GGA-PBEsol gives a copper chromium disulfide(11$\bar{2}$0) slab (space group R3m, #160) (5.2 Å thick layer) a surface energy of 0.78 J/m².

LDA gives the (10$\bar{1}$0) face of sederholmite (nickel monoselenide) (12.5 Å thick layer) a surface energy of 0.77 J/m².

GGA-PBE predicts that the (001) face of karrooite (magnesium dititanate) (15.2 Å thick layer) has a surface energy of 1.06 J/m².

GGA-PBEsol predicts that a delafossite PdCoO$_{2}$(11$\bar{2}$0) slab (4.2 Å thick layer) has a surface energy of 1.73 J/m².

PET-OMat-S (machine-learned potential) gives a hexagonal close-packed elemental lead(0001) slab (17.5 Å thick layer) a surface energy of 0.24 J/m². Measurements on Pb (fcc, Fm-3m) find a mean surface energy of 0.61 J/m² (best value, extrapolated to 0 K).

PET-OMat-S (machine-learned potential) predicts that the (11$\bar{2}$0) face of NiPd intermetallic (space group R$\bar{3}$m, #166) (3.9 Å thick layer) has a surface energy of 1.73 J/m².

r²SCAN gives the (001) face of magnesium zinc oxide (Mg$_{2}$ZnO$_{3}$) (space group Immm, #71) (13.6 Å thick layer) (remark: doubtful: it includes the strain energy of another functional's geometry) a surface energy of 2.30 J/m².

GGA-PBE predicts that the (001) surface of Ta2NbC3 (space group Immm) (9.5 Å film) has a surface energy of 3.28 J/m².

GGA-PBE predicts that the (010) surface of Y2ScInN4 (space group C2/m) (5.0 Å film) (remark: doubtful: it includes the strain energy of another functional's geometry) has a surface energy of 2.33 J/m².

EAM (force field) gives the (100) surface of D023 ZrAl3 (space group I4/mmm) (8.0 Å film) a surface energy of 1.02 J/m².

PET-OMat-S (machine-learned potential) predicts that an ordered Cd$_{0.2}$Hg$_{0.8}$S(100) slab (space group Imm2, #44) (6.2 Å thick layer) has a surface energy of 0.23 J/m².

GGA-PBE gives the (100) surface of AgCu2Sn (space group Pmn21) (6.7 Å film) (remark: doubtful: it includes the strain energy of another functional's geometry) a surface energy of 0.60 J/m².

r²SCAN+D3(BJ)-ATM gives a B20 AuBe(001) slab (7.0 Å thick layer) a surface energy of 1.37 J/m².

PW91 predicts that the (001) face of scandium lutetium oxide (ScLuO$_{3}$) (space group C2/m, #12) (5.9 Å thick layer) (remark: doubtful: it includes the strain energy of another functional's geometry) has a surface energy of 0.89 J/m².

r²SCAN predicts that a PtNiGeSi(010) slab (space group P2$_{1}$/m, #11) (7.1 Å thick layer) has a surface energy of 1.57 J/m².

GGA-PBEsol predicts that a lanthanum copper oxyselenide(100) slab (space group P4/nmm, #129) (6.0 Å thick layer) has a surface energy of 0.85 J/m².

PET-OMat-S (machine-learned potential) gives the (100) face of lithium yttrium aluminum silicide (LiYAlSi$_{2}$) (space group Imm2, #44) (8.1 Å thick layer) a surface energy of 0.94 J/m².

LDA predicts that the (001) surface of In (space group Cmce) (7.6 Å film) (remark: doubtful: it includes the strain energy of another functional's geometry) has a surface energy of 0.41 J/m². In the lab, In (I4/mmm) shows a mean surface energy of 0.63 J/m² (generally measured just below melting point).

GGA-PBEsol predicts that a zircon-type hafnium(IV) silicate(110) slab (7.0 Å thick layer) (remark: doubtful: it includes the strain energy of another functional's geometry) has a surface energy of 1.41 J/m².

PBE+D3(BJ) gives an antimony tritelluride(010) slab (space group Immm, #71) (12.5 Å thick layer) (remark: doubtful: it includes the strain energy of another functional's geometry) a surface energy of 0.47 J/m².

revPBE+D3(BJ) gives a rock-salt indium mononitride(001) slab (space group Fm$\bar{3}$m, #225) (13.9 Å thick layer) a surface energy of 1.35 J/m².

LDA gives a zinc-blende ZnO(110) slab (6.4 Å thick layer) (remark: doubtful: it includes the strain energy of another functional's geometry) a surface energy of 1.18 J/m².

GGA-PBEsol gives the (010) surface of CoNiSi2 (space group Pmn21) (10.3 Å film) (remark: doubtful: it includes the strain energy of another functional's geometry) a surface energy of 2.94 J/m².

r²SCAN gives a C49 zirconium disilicide(001) slab (7.4 Å thick layer) (remark: doubtful: it includes the strain energy of another functional's geometry) a surface energy of 1.57 J/m².